First-principles data

- B2CV5 (I4/mcm, No. 140), titanium substituting for vanadium (8-fold site), 5% Ti doping: r2SCAN+D3(BJ) D(E) averaged from about 0.4 eV below to about 0.4 eV above EF 0.483 states/eV per atom
- N2NbTa (P-3m1, No. 164): rSCAN D(E) averaged from about 0.4 eV below to about 0.4 eV above EF 0.273 states/eV per atom
- VWPd (P4/nmm): r2SCAN D(E) averaged from about 0.4 eV below to about 0.4 eV above EF 0.708 states/eV per atom
- AuIrLa3 (Cmcm, No. 63), neutral hydrogen interstitial defect, 30-atom host supercell: r2SCAN+SOC D(E) averaged from about 0.4 eV below to about 0.4 eV above EF 0.848 states/eV per atom